DFT results

Within r²SCAN, Mg₂Ru₂SiB (F222, #22) is found to have a net moment of 0.00 μB per atom.

Within r²SCAN+rVV10, Cs₂CaOsH₆ (Fm3̄m, #225) is found to have a calculated band gap of 1.45 eV.

CsKNaPO4 (P21/m) (temperature: 300) was studied in Boltzmann equation in PET-MAD, on a structure that the potential relaxed and DFT didn't, where its mean lattice thermal conductivity at 300 K by the Boltzmann equation in a learned potential equals 1.05 W/(m K), its lattice thermal conductivity in its best direction at 300 K by the Boltzmann equation in a learned potential equals 1.33 W/(m K), its lattice thermal conductivity in its worst direction at 300 K by the Boltzmann equation in a learned potential equals 0.83 W/(m K), its ratio of the best direction's lattice thermal conductivity to the worst's at 300 K by the Boltzmann equation in a learned potential equals 1.59, its mean lattice thermal conductivity with one isotope of each element at 300 K by the Boltzmann equation in a learned potential equals 1.05 W/(m K) and its mean width of the phonons, as a share of their frequency, at 300 K by the Boltzmann equation in a learned potential equals 5.9 %.

In2ZrS4Cl2 (C2/m) was studied in r²SCAN+rVV10, where its volume equals 23.9 Å³ per atom.